{"formula": "In3Ga2AlP6", "sg": "Cm", "case": "+2% strain along [100], no Poisson relaxation", "xc": "DFT-r2SCAN", "orientationally averaged effective hole mass (harmonic average) [m0]": 0.229, "strain energy [meV atom⁻¹]": 4.134, "axial stress under uniaxial loading (tensile positive) [GPa]": 2.948}
{"formula": "MnZn4S5", "sg": "P3m1", "case": "-0.8% isotropic strain within the (11-20) plane", "xc": "DFT-PBEsol", "orientationally averaged effective hole mass (harmonic average) [m0]": 0.678, "maximum site-projected spin moment [μ_B]": 4.454}
{"formula": "Cs2LiBiBr6", "sg": "Fm-3m", "case": "under uniaxial strain of -0.5% in the [111] direction", "xc": "GLLB-SC", "orientationally averaged effective hole mass (harmonic average) [m0]": 1.549}
{"formula": "Mg3Cd2Zn3O8", "sg": "P3m1", "case": "under uniaxial strain of +1.5% in the [1-100] direction", "xc": "DFT-PBE", "orientationally averaged effective hole mass (harmonic average) [m0]": 0.743, "strain energy [meV atom⁻¹]": 0.903, "axial stress under uniaxial loading (tensile positive) [GPa]": 1.538}
{"formula": "LaBiGa2O6", "sg": "I-42m", "xc": "DFT-r2SCAN", "remark": "doubtful", "orientationally averaged effective hole mass (harmonic average) [m0]": 1.477}
{"formula": "sodium tetrachloroindate", "sg": "R-3m", "case": "P = 1.5 GPa", "xc": "DFT-PBEsol", "remark": "doubtful", "orientationally averaged effective hole mass (harmonic average) [m0]": 1.709}
{"formula": "H2InCrO4", "sg": "Pm", "xc": "DFT-PBE", "orientationally averaged effective hole mass (harmonic average) [m0]": 2.846, "maximum site-projected spin moment [μ_B]": 2.842}
{"formula": "TiSi2O6", "sg": "C2", "case": "under uniaxial strain of -2% in the [010] direction", "xc": "DFT-PBEsol", "orientationally averaged effective hole mass (harmonic average) [m0]": 2.723, "strain energy [meV atom⁻¹]": 1.272, "axial stress under uniaxial loading (tensile positive) [GPa]": -0.976}